Calculated properties

| crystal | system | functional | remark | result |
|---|---|---|---|---|
| methyl-terminated amorphous SiO2 with residual OH (2.8 Si-CH3 and 1.4 OH per nm²), a model of SiOCH | bis(cyclopentadienyl)dihydridomolybdenum adsorbed, in-plane cell area 1.45 nm² | transition-state theory on optB88-vdW//r2SCAN+rVV10 | not checked against measurements; one patch of a glass that a learned potential made; the slab may have a lower form | Arrhenius activation energy of molecular desorption (250 °C) 0.92 eV; log10 of the rate constant of molecular desorption in s⁻¹ (150 °C) 6.2; log10 of the rate constant of molecular desorption in s⁻¹ (250 °C) 8.3; log10 of the rate constant of molecular desorption in s⁻¹ (350 °C) 9.7; log10 of the rate constant of molecular desorption in s⁻¹ (450 °C) 10.7 |
| clean W(110) | methanesulfonic acid adsorbed, in-plane cell area 1.13 nm² | transition-state theory on rev-vdW-DF2//r2SCAN+rVV10 | this method missed its lab check on desorption; a lower, reacted state exists | Arrhenius activation energy of molecular desorption (250 °C) 0.99 eV; log10 of the rate constant of molecular desorption in s⁻¹ (150 °C) 5.5; log10 of the rate constant of molecular desorption in s⁻¹ (250 °C) 7.7; log10 of the rate constant of molecular desorption in s⁻¹ (350 °C) 9.2; log10 of the rate constant of molecular desorption in s⁻¹ (450 °C) 10.3 |
| bare TiN(100) | MoOF4 adsorbed on a full inhibitor layer of bis(dimethylamino)dimethylsilane (bound by SiMe2(NMe2)2 → SiC4H12N* + C2H6N*; 1.1 per nm²), less one molecule per cell,, 1.78 nm² cell | transition-state theory on optB88-vdW//r2SCAN+rVV10 | not checked against measurements; its electronic state is in doubt; with estimated vibrations | Arrhenius activation energy of molecular desorption (400 °C) 4.89 eV; log10 of the rate constant of molecular desorption in s⁻¹ (250 °C) -28.8; log10 of the rate constant of molecular desorption in s⁻¹ (400 °C) -18.2; log10 of the rate constant of molecular desorption in s⁻¹ (550 °C) -11.6 |
| amorphous Si3N4 surface with 4.3 NH2 nm⁻² and 4.3 NH nm⁻² | dimethylbis(methylcyclopentadienyl)hafnium adsorbed on a full inhibitor layer of acetylacetone (enol) (bound by Hacac + NH2* → C5H7O2* + NH3; 3.4 per nm²), less one molecule per cell,, in-plane cell area 1.16 nm² | transition-state theory on ωB97M-V//r2SCAN+rVV10 | not checked against measurements; one patch of a glass that a learned potential made; the slab has a lower form; with estimated vibrations | Arrhenius activation energy of molecular desorption (250 °C) 0.94 eV; log10 of the rate constant of molecular desorption in s⁻¹ (150 °C) 7.2; log10 of the rate constant of molecular desorption in s⁻¹ (250 °C) 9.3; log10 of the rate constant of molecular desorption in s⁻¹ (350 °C) 10.8 |
| a-HfO2 slab with 6.7 surface OH per nm² | trichloro(cyclopentadienyl)hafnium adsorbed on a full inhibitor layer of (dimethylamino)trimethylsilane (bound by SiMe3(NMe2) + H* → SiC3H9* + C2H7N; 2.5 per nm²), less one molecule per cell,, in-plane cell area 1.19 nm² | transition-state theory on optB88-vdW//r2SCAN+rVV10 | not checked against measurements; one patch of a glass that a learned potential made; with estimated vibrations | Arrhenius activation energy of molecular desorption (250 °C) 1.36 eV; log10 of the rate constant of molecular desorption in s⁻¹ (150 °C) 3.8; log10 of the rate constant of molecular desorption in s⁻¹ (250 °C) 6.9; log10 of the rate constant of molecular desorption in s⁻¹ (350 °C) 9.0 |
| clean Cu(111) | RuO4 adsorbed on a full inhibitor layer of benzenethiol (bound by PhSH → C6H5S* + ½ H2; 5.4 per nm²), in-plane cell area 1.48 nm² | transition-state theory on r2SCAN+rVV10 | not checked against measurements; the adsorbed precursor is ionized, so this holds only at about one per cell; with estimated vibrations | Arrhenius activation energy of molecular desorption (250 °C) 0.82 eV; log10 of the prefactor of molecular desorption in s⁻¹ (250 °C) 15.4; log10 of the rate constant of molecular desorption in s⁻¹ (150 °C) 5.6; log10 of the rate constant of molecular desorption in s⁻¹ (250 °C) 7.5; log10 of the rate constant of molecular desorption in s⁻¹ (350 °C) 8.8 |
| clean Ru(0001) | bis(ethylcyclopentadienyl)ruthenium adsorbed on a full inhibitor layer of diethyl disulfide (bound by Et2S2 → 2 C2H5S*; 2.5 per nm²), less one molecule per cell,, in-plane cell area 1.57 nm² | transition-state theory on optB88-vdW//r2SCAN+rVV10 | not checked against measurements; with estimated vibrations | Arrhenius activation energy of molecular desorption (250 °C) 1.14 eV; log10 of the rate constant of molecular desorption in s⁻¹ (150 °C) 4.6; log10 of the rate constant of molecular desorption in s⁻¹ (250 °C) 7.2; log10 of the rate constant of molecular desorption in s⁻¹ (350 °C) 9.0 |
| clean Co(0001) | bis(cyclopentadienyl)cobalt adsorbed, in-plane cell area 0.84 nm² | transition-state theory on optB88-vdW//r2SCAN+rVV10 | not checked against measurements; crowded by its periodic images; the adsorbed molecule has a nearly broken bond | Arrhenius activation energy of molecular desorption (250 °C) 1.42 eV; log10 of the rate constant of molecular desorption in s⁻¹ (150 °C) 1.3; log10 of the rate constant of molecular desorption in s⁻¹ (250 °C) 4.5; log10 of the rate constant of molecular desorption in s⁻¹ (350 °C) 6.7; log10 of the rate constant of molecular desorption in s⁻¹ (450 °C) 8.3 |